First-principles data

r2SCAN predicts that Sr₂Cu₂HfSe₅ [C2/m] has a calculated density of 6.22 g/cm³, an energy relative to competing phases of 12 meV/atom and a cohesive energy of 4.50 eV/atom.
r2SCAN predicts that YNi₄In₆ [P6̄m2] has a net magnetization of 0.00 Bohr magnetons per atom.
HSE06 gives BaTiSi₃O₉ [P6̄c2] a computed VBM–CBM gap of 5.04 eV.
r2SCAN gives La₃Cu₂In₃ [C2/m] a shear modulus G of 21 GPa and an E-modulus of 55 GPa.
Meep, on r2SCAN predicts that Ti₃GaC [Pm3̄m] has an extinction ratio of the wire-grid polariser at a wavelength of 193 nm of 16.5 dB and a 193 nm transmittance as a wire-grid polarizer of 34 %.
r2SCAN's bands fitted to HSE06's (with spin-orbit coupling) gives CaBi₂Se₄ [R3̄m] an energy gap Eg of the band structure used, at the HSE06+SOC level of 0.34 eV.
r2SCAN+rVV10 predicts that the (001) face of LiPbP₃O₉ [P1̄] has a surface energy σ of 0.56 J m⁻².
r2SCAN gives Zr₆ZnBi₂ [P6̄2m] a lowest principal value of ρe-ph at 300 K from the r2SCAN functional of 21.25 micro-ohm cm, a r2SCAN electrical resistivity anisotropy ratio (max/min) of 4.31, a r2SCAN electron-phonon resistivity at 77 K in the Ziman approximation of 7.31 micro-ohm cm, a phonon-limited temperature coefficient of resistivity α (r2SCAN, 300 K) of 0.357 % per K, a Drude relaxation time at 300 K (r2SCAN) of 17.1 fs and an intraband plasma energy at the r2SCAN level of 2.57 eV.
G0W0 from r2SCAN gives L10 PdCd a G0W0 electron lifetime at 2 eV of 13.5 fs, a single-shot GW inelastic MFP of excited electrons at 2 eV of 20.2 nm, a single-shot GW inelastic MFP of excited electrons at 5 eV of 4.1 nm, a G0W0 quasiparticle lifetime of holes 2 eV below the Fermi level of 15.8 fs and a hole λ_inel (2 eV, G₀W₀) of 3.7 nm.
Boltzmann transport with scattering in proportion to the density of states (r2SCAN's bands fitted to HSE06's, with spin-orbit coupling) predicts that HgAs₂ [P6₃/mmc] (temperature: 600, bands: hse06, doping: 21) has a thermopower at 600 K for electron doping of 10²¹ cm⁻³ in the DOS scattering model of -42 μV K⁻¹ and a thermoelectric power for 10²¹ holes/cm³ at 600 K assuming a relaxation time inversely proportional to the density of states of 22 μV K⁻¹.
r2SCAN+rVV10 predicts that Si₂BAs [I4̄2d] has a bulk modulus K of 115 GPa.
PBEsol predicts that CoIr₃ [I4/mmm] has a volume per atom of 13.2 Å3/atom.
HSE06 with independent particles, at 589 nm predicts that calcium zirconium borate [R3̄] (wavelength: 589) has a refractive index n at 589 nm from the HSE06 band structure (below the direct band gap) of 1.76 and a HSE06 birefringence at 589 nm (if below the direct band gap) of 0.070.
r2SCAN, from the Fermi surface predicts that YVB4 [Pbam] has a direction-averaged plasma frequency of 1.82 eV.
r2SCAN gives Ca₂Ni₆As₅ [I4/mmm] a calculated density of 6.64 g/cm³, an energy relative to competing phases of 29 meV/atom, a cohesive energy of 4.16 eV/atom and a DOS at EF of 0.61 per eV per atom.
r2SCAN predicts that BaGeS₃ [P2₁/c] has a shear modulus G of 13 GPa and an E-modulus of 34 GPa.
anisotropic Eliashberg theory in r2SCAN gives LaCu₂Ga₂ [I4/mmm] (spin-orbit: if heavy) a superconducting transition temperature from anisotropic Eliashberg theory in r2SCAN, including any correction for spin-orbit coupling of 2.8 K.
r2SCAN predicts that Mn₃Pt₅ [Cmmm] has a shear modulus G of 90 GPa and an E-modulus of 236 GPa.
r2SCAN gives Cu₂CdSiTe₄ [I4̄2m] (gap: HSE06, wavelength: 589, thickness: 500) a computed Kane energy at the minimum direct band gap of 3.56 eV.
r2SCAN+rVV10 predicts that the (001) face of CuGa₃As₂Se₂ [P4̄m2] has an E_vac − E_VBM of 5.80 eV.
r2SCAN gives MnFeGa [Pnma] a calculated density of 7.57 g/cm³, an energy relative to competing phases of 12 meV/atom, a cohesive energy of 3.73 eV/atom and a DOS at EF of 0.40 per eV per atom.
r2SCAN predicts that ZnCrO4 [Cmcm] has a bulk modulus K of 80 GPa.
r2SCAN predicts that Th₃WN₆ [Cmc2₁] has a high-frequency dielectric constant ε∞ (r2SCAN) of 7.01.
r2SCAN gives the (011) face of La₃As₂Cl [Immm] a surface energy σ of 0.74 J m⁻².
r2SCAN gives SrSc2S4 [Pnma] a lattice contribution to the thermal conductivity at 300 K, maximized over direction (Boltzmann equation, r2SCAN functional) of 5.90 W m-1 K-1.
HSE06 gives samarium metaborate [C2/c] a κL along the highest-κL direction (BTE, HSE06, 300 K) of 7.39 W m-1 K-1.
r2SCAN predicts that the (110) face of NbSiO₄ [Pmmn] has a surface energy σ of 1.20 J m⁻².
r2SCAN predicts that the (210) surface of Ta2Au [P42/mnm] has a surface energy σ of 2.45 J m⁻².
HSE06 gives Na₃LaO₃ [P3̄1m] a net magnetization of 0.00 Bohr magnetons per atom.
r2SCAN with the coupling to phonons gives La₃As₂Se [Immm] a Sommerfeld coefficient γ (r2SCAN, SOC-corrected where applicable) of 5.34 mJ/(mol K²).
DD-r2SCANH with spin-orbit coupling predicts that BaZn₂O₃ [Immm] has a computed VBM–CBM gap of 4.08 eV.
Boltzmann equation in r2SCAN+U, with Mn's mass set to 35 predicts that pyrophanite (MnTiO3) [R-3] (temperature: 300, mass of: Mn, mass: 35.0) (remark: without scattering by spins) has a directionally averaged κL at 300 K from the r2SCAN+U phonon BTE with one element's mass altered of 8.99 W m-1 K-1, a lattice thermal conductivity along the most conductive direction at 300 K from the Boltzmann transport equation (r2SCAN+U, atomic mass of one element changed) of 9.64 W m-1 K-1, a smallest principal value of the lattice thermal conductivity tensor at 300 K from the Boltzmann transport equation with r²SCAN+U and a modified mass for one element of 7.68 W m-1 K-1, a ratio of highest to lowest directional lattice thermal conductivity at 300 K from the Boltzmann transport equation with r2SCAN+U and a modified atomic mass for one element of 1.25, an average isotopically pure lattice thermal conductivity at 300 K (BTE, r2SCAN+U, atomic mass of one element modified) of 9.01 W m-1 K-1 and a r²SCAN+U phonon BTE thermal conductivity in the a direction at 300 K with a modified mass for one atomic species of 9.64 W m-1 K-1.